Calculated properties

diffusion of the pair of substitutional Zr and a vacancy on Si sites along the (114)[1-10] symmetric tilt grain boundary in C11b WSi2 by RPBE (remark: not checked against measurements; may be too low, as the bulk's cell is small) → migration barrier in the easiest direction minus the bulk's, plus the segregation energy -2.22 eV